compound	case	method	remark	work function [eV]
HfZrSn$_{2}$Se$_{8}$	free-standing 2D crystal, +2.4% uniaxial strain along the shortest lattice vector	LDA	-	6.0
RuCoCl6	sheet	PBEsol	-	6.0
VSnS$_{4}$	free-standing 2D crystal	PBE	-	5.9
CuO	free-standing 2D crystal, fixed SnO cell	PBE	-	4.9
NbW$_{2}$S$_{6}$	free-standing 2D crystal, -1.2% uniaxial strain along the shortest lattice vector	PBE	-	5.8
SnZrSe4	sheet	PBEsol	-	5.8
TaS2	sheet, +4% biaxial strain in its plane	r2SCAN	-	6.2
Ta$_{3}$CrSe$_{8}$	free-standing 2D crystal	PBEsol	-	4.7
NaGaSSe	free-standing 2D crystal	PBE+SOC	doubtful	7.3
ZrTiS$_{2}$Se$_{2}$	free-standing 2D crystal, +1% in-plane uniaxial strain perpendicular to the shortest lattice vector	PBE+rVV10L	-	5.5
GeIn$_{2}$STe$_{3}$	free-standing 2D crystal, fixed GeAs$_{2}$STe$_{3}$ cell	LDA	-	5.0
SbVTe$_{4}$	free-standing 2D crystal, -1.5% in-plane uniaxial strain perpendicular to the shortest lattice vector	PBE	-	5.0
VMoSe2Te2	sheet	PBEsol	doubtful	4.8
CuI$_{2}$	free-standing 2D crystal	LDA	-	5.7
TiSe$_{2}$	free-standing 2D crystal	PBEsol	-	5.3
MoReS4	sheet, +1.6% biaxial strain in its plane	LDA	-	4.7